Simulation summary

With ωB97M-V//ωB97X-D3(BJ), we obtain for the encounter complex of RhCl3 and HN(CH3)2 in the gas-phase protolysis yielding Rh(N(CH3)2)Cl2 and HCl (multiplicity: singlet) (remark: not checked against measurements; a ground state's spin is unsure) an enthalpy at 298 K relative to the separated reactants of -187.5 kJ/mol.